DFT results

Compound & System & Method & Remark & Principal ¹¹⁹Sn hyperfine value (smallest in size) [MHz] & Principal ¹¹⁹Sn hyperfine value (middle in size) [MHz] & Principal ¹¹⁹Sn hyperfine value (largest in size) [MHz] \\
\hline
rutile tin(IV) oxide & defect pair of tin-site indium and tin-site gallium, charge -1, spin 1/2, about Cs symmetry, nucleus: Sn with 6 O at 2.06 to 2.08 Å, 4.79 Å from the atom with the most spin, mean of 2 alike & HSE06 & the isotropic part lacks core polarization & 9.17 & 11.5 & 11.5 \\